ordered Sn₀.₂₅Si₀.₇₅ (P-4m2) | GGA-PBEsol (remark: doubtful: the cell and its end members may not have kept one structure) | mixing enthalpy (reference states: Sn and Si, both in space group I41/amd): 208.2 meV/atom